Computed values

Q: What does PBE0-D3(BJ)//ωB97X-D3(BJ) give for vapor-phase Ta(SH)$_{5}$ splitting into neutral Ta(SH)$_{4}$ and SH fragments (remark: not checked against measurements)?
A: The bond dissociation energy D_0 is 2.52 eV.

Q: What does ωB97M-V//ωB97X-D3(BJ) give for gaseous MoCpF2 (name: (cyclopentadienyl)difluoromolybdenum)?
A: The contribution of molybdenum 4d atomic orbitals to the molecular orbital holding the excess electron in the relaxed anion is 71 %, the contribution of carbon 2p atomic orbitals to the molecular orbital holding the excess electron in the relaxed anion is 13 %, the contribution of molybdenum 5s atomic orbitals to the molecular orbital holding the excess electron in the relaxed anion is 11 % and the r.m.s. radius of the attached electron's orbital in the geometry-optimised anion is 1.6 Å.

Q: What does r2SCAN + T-matrix give for interstitial Cu in diamond-cubic Ge (space group Fd-3m) (charge +1) (remark: not checked against measurements; rough, as an atom is too loosely held to be harmonic)?
A: The phonon frequency at the scattering resonance is 1.0 THz.

Task: estimate the LAK ΔSCF on r2SCAN geometries result for an O atom (neighbours Ga at 1.89 Å (which has 4 O), In at 2.29 Å (5 O), In at 2.34 Å (5 O), In at 2.36 Å (6 O)) in non-crystalline In-Ga oxide of metal composition In:Ga = 3:1 (non-defective cell, melt-quench realization 2) (remark: not checked against measurements; a learned potential made the glass).
Answer: O 1s core-level binding energy shift relative to the O average in the defect-free film 0.05 eV